Within PBEsol, Fe3Co3Ni2 [Immm] is found to have an electronic density of states near the Fermi level (within about 0.2 eV) of 0.643 states/eV per atom, a spin polarisation in the vicinity of the Fermi level of -50.79 %, a polycrystalline shear modulus in the Voigt-Reuss-Hill approximation of 77.90 GPa, a polycrystalline Young's modulus (Hill) of 209.3 GPa, a max. atomic spin moment m_s of 2.749 Bohr magnetons and a Poisson's ratio (Voigt–Reuss–Hill average) of 0.344. Co3Pt2PdNi2 [Pmmm] was studied in r2SCAN-L, where its electronic density of states near the Fermi level (within about 0.2 eV) equals 1.005 states/eV per atom, its spin polarisation in the vicinity of the Fermi level equals -69.05 % and its max. atomic spin moment m_s equals 1.923 Bohr magnetons. Within r2SCAN, Ca3Au2AgTl3 [P-62m] ((0001) plane strained biaxially by +3%, remaining dimensions unchanged) (remark: doubtful) is found to have an electronic density of states near the Fermi level (within about 0.2 eV) of 0.525 states/eV per atom and an energy relative to the unstrained structure of 16.22 meV per atom. NbS2 [R-3m] (-3% uniaxial strain along [11-20], other dimensions held) was studied in GFN1-xTB (tight binding), where its electronic density of states near the Fermi level (within about 0.2 eV) equals 1.034 states/eV per atom, its average Fermi velocity equals 2.170 10⁵ m/s, its energy relative to the unstrained structure equals 3.638 meV per atom and its uniaxial stress σ (positive in tension) equals -2.703 GPa. Within r2SCAN, Ti6MoFe [I4/mmm] (+2.25% uniaxial strain along [001], other dimensions held) is found to have an electronic density of states near the Fermi level (within about 0.2 eV) of 1.244 states/eV per atom, an energy relative to the unstrained structure of 3.617 meV per atom and a uniaxial stress σ (positive in tension) of 4.061 GPa. Within LDA, Cr5Fe3 [Cmmm] is found to have an electronic density of states near the Fermi level (within about 0.2 eV) of 1.036 states/eV per atom and a max. atomic spin moment m_s of 0.000 Bohr magnetons. Ag2TiN2 [P-3m1] was studied in HSE06, where its electronic density of states near the Fermi level (within about 0.2 eV) equals 0.152 states/eV per atom. Within r2SCAN+rVV10, MnN2Se2 [P-3m1] is found to have an electronic density of states near the Fermi level (within about 0.2 eV) of 0.127 states/eV per atom, a spin polarisation in the vicinity of the Fermi level of 94.99 % and a max. atomic spin moment m_s of 3.330 Bohr magnetons. MgTaRu2 [Fm-3m] was studied in N12, where its electronic density of states near the Fermi level (within about 0.2 eV) equals 0.755 states/eV per atom and its average Fermi velocity equals 4.028 10⁵ m/s. Within PBEsol, Ni3In2Bi [P6/mmm] ((0001)-plane biaxial strain: +0.75%) is found to have an electronic density of states near the Fermi level (within about 0.2 eV) of 0.703 states/eV per atom, an energy relative to the unstrained structure of 1.231 meV per atom and a half-trace of the in-plane stress tensor (compression negative) of 1.692 GPa. Within optB88-vdW, LiUFe4P4 [Cmmm] is found to have an electronic density of states near the Fermi level (within about 0.2 eV) of 0.717 states/eV per atom. Within r2SCAN, La4SnSe3 [I4/mmm] (-2.25% uniaxial strain along [110], other dimensions held) is found to have an electronic density of states near the Fermi level (within about 0.2 eV) of 0.418 states/eV per atom, an energy relative to the unstrained structure of 5.771 meV per atom and a uniaxial stress σ (positive in tension) of -2.655 GPa. Within BEEF-vdW, Fe2Co5Ni3 [P3m1] (on the lattice of Ru2Co5Ni3) is found to have an electronic density of states near the Fermi level (within about 0.2 eV) of 1.045 states/eV per atom, a spin polarisation in the vicinity of the Fermi level of -71.48 % and a max. atomic spin moment m_s of 2.623 Bohr magnetons. Pd2AuBi4 [R-3m] was studied in r2SCAN, where its electronic density of states near the Fermi level (within about 0.2 eV) equals 0.370 states/eV per atom. Within HSE06, Cu2Ni3Sn2 [C2/m] is found to have an electronic density of states near the Fermi level (within about 0.2 eV) of 0.316 states/eV per atom. La2RhAl4Ge2 [I4/mmm] was studied in HSE06, where its electronic density of states near the Fermi level (within about 0.2 eV) equals 0.293 states/eV per atom.